{"formula": "platinum", "case": "Al_{Pt}–V_{Pt} center, in the lowest form on its migration path", "xc": "GGA-PBEsol", "remark": "this method missed its lab check", "minimum principal component of the elastic dipole tensor (positive = expansive) [eV]": -15.3, "intermediate principal elastic dipole component (sign convention: positive = expansive) [eV]": -14.9, "P1 (elastic dipole principal values ordered P1 ≥ P2 ≥ P3, positive for dilatation of the crystal) [eV]": -14.9}
{"formula": "monoclinic HfO2(010) sandwiched between W(110) electrodes with 5.6 additional O atoms/nm²", "case": "Hf atom (bonded to 6 O at 2.05 to 2.18 Å and 1 H at 2.21 Å; bonded to the added H; 2.8 Å into the monoclinic HfO2(010) from the electrode's outer plane) at H on O's site (1.8 Å into the monoclinic HfO2(010) from the electrode's outer plane) in a stack", "xc": "LAK ΔSCF on r2SCAN geometries", "remark": "atoms' shifts narrowly missed their lab check; one small model of the interface; includes a wider rearrangement of the stack; without the defect, a final state screened by an electron from the metal, up to 1 eV under the poorly screened one; a final state screened by an electron from the metal, up to 1 eV under the poorly screened one; the frozen core made Hf's shifts 21% too large in test molecules", "Hf 4f core-level shift (CLS) referenced to the same atom in the defect-free cell [eV]": -0.65}